Computed values

We ran HSE06 on monoclinic intermetallic AgSn (P2_1/m, #11) and found that its calculated Eg is 0.00 eV.
When CsAgO2 (C2/c) (on the lattice of RbAgO2) is calculated with AK13, the mean clamped-ion dielectric constant is 3.831 and the n∞ (orientational average) is 1.957.
We ran PBEsol on hexagonal intermetallic Sc3Au2Zn3 (P-62m, #189) and found that its volume per atom is 18.4 Å3/atom.
When Heusler MgNi2In (Fm-3m) is calculated with r2SCAN, the ρ(300 K) is 6.5 μΩ·cm.
We ran vdW-DF-cx on tetragonal yttrium cobalt silicide (YCoSi) (P4/nmm, #129) and found that its volume per atom is 16.9 Å3/atom.
We ran HSE06 on monoclinic platinum telluride (PtTe5) (P2/m, #10) and found that its density of states N(E) averaged over approximately EF ± 0.4 eV is 0.179 states/eV per atom.
We ran r2SCAN on orthorhombic In3GaN2As2 (Cmm2, #35) and found that its transverse elastic wave velocity in the polycrystal is 2.490 km s⁻¹ and its Debye temperature derived from elastic moduli is 305.8 K.
When rhombohedral NaYSSe (R3m, #160) is calculated with PBEsol+D3(BJ)+SOC, the volume per atom is 22.3 Å3/atom.
We ran PBEsol on rhombohedral barium strontium zinc silicide (BaSrZnSi) (R3m, #160) (on the lattice of BaSrZnAl) and found that its calculated Eg is 0.00 eV.
We ran PET-OMAD-S (machine-learned potential) on rhombohedral scandium aluminum nitride (ScAlN2) (R-3m, #166) (at 7.5 GPa) (remark: without LO-TO splitting) and found that its highest Γ-point phonon frequency is 685 cm-1.
When tetragonal CuAuCdGeTe4 (I-4, #82) is calculated with r2SCAN (remark: without LO-TO splitting), the highest Γ-point phonon frequency is 214 cm-1.
We ran rVV10 on trigonal IrSF (P3m1, #156) and found that its volume per atom is 15.8 Å3/atom.